NaTaO3 in its perovskite form, (001) thin film at a biaxial misfit strain of 0%, Pnma symmetry, a ≤ b in pseudocubic notation by PBEsol on r²SCAN+rVV10 geometries (remark: not checked against measurements) -> mean Born effective charge Z*aa of Na 1.08 e, average Born effective charge of Na along the b axis 1.07 e, mean Z*cc(Na) 1.07 e, mean Born effective charge Z*aa of Ta 8.32 e, average Born effective charge of Ta along the b axis 8.30 e, mean Z*cc(Ta) 8.30 e